## trigonal HfSSe (space group P3m1), ordered P3m1 structure with 50% unlike-atom pairs
HSEsol results
theoretical VBM–CBM gap: 1.2 eV

## BiTe (space group R-3m), +2.25% biaxial strain in the (0001) plane
PBEsol results
theoretical VBM–CBM gap: 0.0 eV